Computed values

According to MS-PBEl, orthorhombic Li2Cs3Cl5 in #44 has an average volume per atom of 32.0 Å3/atom. At the DFT-LDA level, TaNb2MoP4 in P3m1 shows a mean density of states in a window of roughly ±0.2 eV centred on EF of 0.330 states/eV per atom. At the MACE-MPA-0 (machine-learned potential) level, rhombohedral HfLu2MgO6 in #146 shows an elastic stiffness constant C44 of 76.07 GPa, a Poisson's ratio (Voigt–Reuss–Hill average) of 0.279, a polycrystalline P-wave velocity of 5.321 km s⁻¹, a transverse elastic wave velocity in the polycrystal of 2.948 km s⁻¹ and a Debye characteristic temperature from elastic data of 419.8 K. At the HSE level, LiZrPtGa in F-43m (+4.5% biaxial strain in the (001) plane) shows a calculated energy gap of 1.56 eV. At the r2SCAN-L level, tetragonal aluminum phosphide in #136 shows a calculated min. direct gap of 2.113 eV. Experimentally, AlP (F-43m) has a smallest direct gap of 3.56 eV (300 K). At the PET-OMAD-S (machine-learned potential) level, trigonal Al2PSb in #156 ((0001) plane strained biaxially by +3%, remaining dimensions unchanged) shows a lowest ω_opt(Γ) (< 0 if imaginary) of 72.75 cm⁻¹. According to SOGGA, PbHgSTe in Pmm2 has an average electron effective mass of 0.39 m₀. According to rVV10, LiCuHfBr6 in R3 (+0.75% shear strain between [1-100] and [0001]) has a lowest ω_opt(Γ) (< 0 if imaginary) of 47.97 cm⁻¹. At the HISS level, monoclinic yttrium niobate in #13 shows a lowest ω_opt(Γ) (< 0 if imaginary) of 143.8 cm⁻¹. At the OFR2 level, Pt3Se4Te2 in P3m1 (remark: doubtful: it includes the strain energy of another functional's geometry) shows an E_form of -0.41 eV atom⁻¹. According to GGA-PBEsol, rhombohedral FeRu3La2 in #166 has a calculated density of 9.888 g/cc, an average nearest-neighbor distance of 2.753 Å, a lattice constant a of 5.451 Å, a cell parameter along the c axis of 12.47 Å and an average distance from the Fe site to its 6 nearest neighbors of 2.607 Å. According to SevenNet-0 (machine-learned potential), orthorhombic CuRuNb2 in #65 has a K0 of 159 GPa.